First-principles data

Calculations on InBP2 [R3m] with PBE yield a formation energy of 0.13 eV/atom.

Calculations on strontium scandium tantalum oxide (Sr2ScTaO6) [#25] with PBE yield a formation energy of -3.15 eV/atom.

Calculations on zirconium tin selenide (ZrSnSe4) [#10] with LDA yield a formation energy of -0.79 eV/atom.

With PBE+SOC, we obtain for titanium zirconium tantalum silicide (Ti2ZrTa2Si5) [#160] (remark: doubtful: it includes the strain energy of another functional's geometry) a formation energy of -0.34 eV/atom.

Calculations on barium iron niobium oxide (Ba2FeNbO6) [#123] with PBEsol (remark: not the ground state) yield a formation energy of -2.64 eV/atom.

Calculations on Ta3Si5 [P4/mmm] with r2SCAN yield a formation energy of 0.17 eV/atom.

With PBE+D3(BJ), we obtain for HfSSe [#160] a formation energy of -1.32 eV/atom.

Calculations on La2V2ZnGa8 intermetallic [#139] with PBE yield a formation energy of -0.25 eV/atom.

Calculations on ordered InAs0.75Sb0.25 [#156] with LAK (remark: doubtful: it includes the strain energy of another functional's geometry) yield a formation energy of -0.39 eV/atom.

With PBE+D3(BJ), we obtain for Ag3In4Bi intermetallic [#6] (remark: doubtful: it includes the strain energy of another functional's geometry) a formation energy of 0.03 eV/atom.

Calculations on Mo4S3Se4Te [P3m1] with LDA (remark: doubtful: it includes the strain energy of another functional's geometry) yield a formation energy of -0.76 eV/atom.

Calculations on potassium tungsten silver chloride (K2WAgCl6) [#225] with PET-MAD-S 1.6 (machine-learned potential) yield a formation energy of -1.21 eV/atom.

With PBE, we obtain for PbSiAs2 [#156] (remark: doubtful: it includes the strain energy of another functional's geometry) a formation energy of 0.24 eV/atom.

Calculations on calcium beryllium oxide (CaBeO4) [#14] with LDA (remark: doubtful: it includes the strain energy of another functional's geometry) yield a formation energy of -1.97 eV/atom.

With PBE, we obtain for Ag2CuSn intermetallic [#6] a formation energy of 0.03 eV/atom.

Calculations on ordered MgS0.5Se0.5 [#156] with PBEsol yield a formation energy of -1.31 eV/atom.